[r²SCAN+rVV10] Zr5In3 [Fmmm], (110) surface, 10.2 Å film: density of states within about 0.2 eV of the Fermi level = 1.175 states/eV per atom
[r²SCAN] Ru3CoAl4 [I4/mmm]: volume = 12.8 Å³/atom
[LDA] MnHfF6 [Fm-3m], neutral Mn-on-Hf antisite, 32-atom cell: net spin moment of the cell = 23 μB, largest spin moment on one atom = 4.451 μB
[HSE12s] Hf₂Zr₃CrN₆ [P3̄m1], Mo dopant on a Hf site, 1 of 6 replaced (remark: doubtful): net spin moment of the cell = 8.001 μB
[TM] NaScS2 [R-3m], (11-20) surface, 7.4 Å film: ionization potential = 5.29 eV
[HSE06] Nb₂Cu [P4/nmm]: calculated band gap = 0.00 eV
[MGGAC] MgZr₃C₂ [P6₃/mmc]: density of states within about 0.4 eV of the Fermi level = 0.466 states/eV per atom
[PBEsol] Ba₂Ca₂Cd₂AsPBi₂ [Cm]: formation energy = -0.86 eV/atom
[r²SCAN] Cs2VOF5 [I4mm], (100) surface, 12.4 Å film: mean distance to the nearest neighbour = 2.081 Å, distance between the film's outermost nuclei = 11.90 Å, shortest distance between two atoms = 1.625 Å
[LDA] Sc₄Ir₂Pt [R3̄m], neutral Ir-site vacancy, pure-element reservoirs, 28-atom supercell (remark: doubtful: it includes the strain energy of another functional's geometry): formation energy = 2.99 eV
[r²SCAN] CaHfGeO₅ [C2/c], N dopant on an O site (site 1 of 3), 1 of 20 replaced: substitution energy = 5.66 eV
[LDA] NiAs-type niobium monosulfide, (101̄0) facet, 16.9 Å thick film: density of states within about 0.2 eV of the Fermi level = 0.680 states/eV per atom